formula, system, method, remark, result
reaction in which H2O2 oxidizes the Si-Si bond of the silicon model cluster SiF3-SiH2SiH3 in water, "3 further explicit waters, etchant at 1 mol/L, multistep oxidation", LC-ωPBE-D3(BJ)/SMD//B3LYP-D4, "this method missed its lab check; in ωB97M-V/SMD it lies below a neighboring minimum, so is no barrier from that side", Gibbs free energy of the second transition state (H transfer) relative to the separated reactants at 25 °C 26.8 kJ mol⁻¹
the aqueous cleavage of the Si-O bond of Si(OH)3-OB(OH)3⁻ (a cluster model of borosilicate glass) by HF with HCl, "3 further explicit waters, etchant at 1 mol/L, its parts already together, associative path", PBE0-D3(BJ)/SMD//B3LYP-D4, "this method missed its lab check; in ωB97M-V/SMD it lies below a neighboring minimum, so is no barrier from that side", "Gibbs free energy of the second transition state (H transfer) relative to the separated reactants at 25 °C -11.4 kJ mol⁻¹; ΔG(TS4) vs. separated reactants (H transfer, 25 °C) -8.5 kJ mol⁻¹"
F⁻-mediated splitting of Si(OSiH3)F2-OSiH3 (SiO2 model cluster) at its Si–O bond under aqueous conditions, "1 further explicit water, etchant at 1 mol/L, associative path", PBE0-D3(BJ)/SMD//B3LYP-D4, "this method missed its lab check; in ωB97M-V/SMD it lies below a neighboring minimum, so is no barrier from that side; with so few waters the separated reactants lie too high, so the etchant seems too reactive", "relative free energy of TS2 at 25 °C (Si-O bond formation, separated reactants taken as zero) -13.0 kJ mol⁻¹"
"Zr(OH)3-NHZr(OH)3 + H3PO4 reaction in water (Zr–N cleavage, cluster model of an oxidized Zr nitride surface)", "3 further explicit waters, etchant at 1 mol/L, a path on which the metal first binds the new group", ωB97M-V/C-PCM//B3LYP-D4, "this method missed its lab check; includes the metal's uptake of water; the metal may hold too few waters; forms with a further bridge, which can be much lower, were left out", "Gibbs energy at 25 °C of the second transition state, where the zirconium–nitrogen bond breaks, referenced to infinitely separated reactants -188.6 kJ mol⁻¹"
the aqueous cleavage of the Zr-N bond of ZrF3-NHZr(OH)3 (a cluster model of the oxidised surface of a nitride of Zr) by HF with H3O⁺, "3 further explicit waters, etchant at 1 mol/L, its parts already together, a path on which the metal first binds the new group", ωB97M-V/SMD//B3LYP-D4, "this method missed its lab check; includes the metal's uptake of water; the metal may hold too few waters; forms with a further bridge, which can be much lower, were left out", "Gibbs energy at 25 °C of the second transition state, where the zirconium–nitrogen bond breaks, referenced to infinitely separated reactants -198.1 kJ mol⁻¹; Gibbs energy ΔG of the post-reactive complex relative to the reactants at infinite separation (25 °C) -313.4 kJ mol⁻¹"
the aqueous cleavage of the Si-O bond of Si(OH)3-OSi(OH)2F (a cluster model of SiO2) by HF with H3O⁺, "3 further explicit waters, etchant at 1 mol/L, its parts already together, associative path", ωB97M-V/SMD//B3LYP-D4, "this method missed its lab check; in ωB97M-V/SMD it lies below a neighboring minimum, so is no barrier from that side", Gibbs free energy of the second transition state (H transfer) relative to the separated reactants at 25 °C 41.5 kJ mol⁻¹; ΔG(isolated reactants → TS3) at 25 °C with Si-O bond breaking and H transfer in TS3 42.2 kJ mol⁻¹
"Ti(OH)3-NHTi(OH)3 + HCl reaction in water (Ti–N cleavage, cluster model of an oxidized Ti nitride surface)", "3 further explicit waters, etchant at 1 mol/L, its parts already together, a path on which the metal first binds the new group", PBE0-D3(BJ)/SMD//B3LYP-D4, "this method missed its lab check; no saddle was found, so a constrained structure stands in for it; includes the metal's uptake of water; the metal may hold too few waters; forms with a further bridge, which can be much lower, were left out", "Gibbs energy at 25 °C of the second transition state, where the titanium–nitrogen bond breaks, referenced to infinitely separated reactants -28.2 kJ mol⁻¹"
the aqueous cleavage of the Si-Si bond of SiH2(SiH3)-SiH3 (a cluster model of silicon) by HF2⁻, "no further explicit waters, etchant at 1 mol/L, associative path", PBE0-D3(BJ)/SMD//B3LYP-D4, "this method missed its lab check; in ωB97M-V/SMD it lies below a neighboring minimum, so is no barrier from that side; with so few waters the separated reactants lie too high, so the etchant seems too reactive", "ΔG(TS2, Si–Si cleavage) vs. separated reactants at 25 °C 79.4 kJ mol⁻¹; Gibbs energy ΔG of transition state 3 (hydrogen transfer step) with respect to infinitely separated reactants at 25 °C 83.4 kJ mol⁻¹"
"cleavage of the Si–C bond in Si(CH3)(OH)2-CH3, a molecular model of low-k organosilicate glass, by aqueous HF", "3 further explicit waters, etchant at 1 mol/L, dissociative path", ωB97M-V/SMD//B3LYP-D4, "this method missed its lab check; no saddle was found, so a constrained structure stands in for it", Gibbs free energy of TS2 (Si–F bond formation and 2 H transfers) relative to the separated reactants at 25 °C 121.5 kJ mol⁻¹
the aqueous cleavage of the Si-Ge bond of SiH(GeH3)(OH)-GeH3 (a cluster model of SiGe) by OH⁻ with N(CH3)4⁺, "3 further explicit waters, etchant at 1 mol/L, its parts already together, associative path", PBE0-D3(BJ)/SMD//B3LYP-D4, "this method missed its lab check; in ωB97M-V/SMD it lies below a neighboring minimum, so is no barrier from that side", "Gibbs energy at 25 °C of the second transition state, where the silicon–germanium bond breaks, referenced to infinitely separated reactants 5.2 kJ mol⁻¹"
"Si(OH)3-OH + H2O (HF-assisted) in water, Si-O bond cleavage", "3 further explicit waters, etchant at 1 mol/L, associative path", LC-ωPBE-D3(BJ)/SMD//B3LYP-D4, "this method missed its lab check; in ωB97M-V/SMD it lies below a neighboring minimum, so is no barrier from that side", Gibbs free energy of the second transition state (H transfer) relative to the separated reactants at 25 °C 76.3 kJ mol⁻¹; Gibbs energy ΔG of transition state 3 (hydrogen transfer step) with respect to infinitely separated reactants at 25 °C 75.6 kJ mol⁻¹; Gibbs free energy of TS4 (Si–O cleavage and H transfer) relative to the separated reactants at 25 °C 66.8 kJ mol⁻¹
HF2⁻ attack on a SiH2(OH)-SnH3 cluster representing SiGeSn with Si–Sn bond rupture in aqueous medium, "3 further explicit waters, etchant at 1 mol/L, associative path", r2SCAN-D4/SMD//B3LYP-D4, "this method missed its lab check; in ωB97M-V/SMD it lies below a neighboring minimum, so is no barrier from that side", "Gibbs energy at 25 °C of the second transition state, where the silicon–tin bond breaks, referenced to infinitely separated reactants 20.9 kJ mol⁻¹; ΔG(TS4) vs. separated reactants (H transfer, 25 °C) -23.3 kJ mol⁻¹"